amorphous SiO2 with 4.1 OH per nm², tetrakis(dimethylamido)hafnium adsorbed on a full inhibitor layer of tris(dimethylamino)(methyl)silane (bound by SiMe(NMe2)3 + H* → SiC5H15N2* + C2H7N; 1.4 per nm²), less one molecule per cell,, 1.45 nm² cell, gas at 10 Pa; transition-state theory on ωB97M-V//r2SCAN+rVV10 (remark: not checked against measurements; one patch of a glass that a learned potential made; the slab has a lower form; with estimated vibrations); log10 of the equilibrium fractional coverage by the intact molecule, ignoring reactions (250 °C): -4.0